Calculated properties

Calculations on monoclinic Bi(IO3)(SO4) (P2_1/c, monoclinic) with r2SCAN yield a formation energy of -1.03 eV/atom. Calculations on tetragonal Pd2PbBi4 (I4/mmm, tetragonal) with isotropic Eliashberg theory in PBEsol yield a superconducting temperature by isotropic Eliashberg theory of 3.4 K. With Meep, on PBEsol with the gap of HSE06, we obtain for orthorhombic Sc3Pd2AuSiSb2 (Imm2, orthorhombic) (gap: HSE06, wavelength: 365, period: 100, width: 30, height: 150) a wire-grid extinction ratio at 365 nm of 38.4 dB and a wire-grid transmittance at 365 nm of 63 %. Calculations on monoclinic BiAsO3 (P2_1/m, monoclinic) with r2SCAN+D4 yield a density of 7.82 g/cm³.